{"compound": "the reaction Ru(PF2)(PF3)* → Ru(PF3)* + PF2* on Ru(0001)", "method": "harmonic transition-state theory on RPBE//rev-vdW-DF2", "base-10 logarithm of the forward reaction rate constant in s⁻¹ at 200 °C": 6.2, "base-10 logarithm of the forward reaction rate constant in s⁻¹ at 300 °C": 7.4, "base-10 logarithm of the forward reaction rate constant in s⁻¹ at 400 °C": 8.3}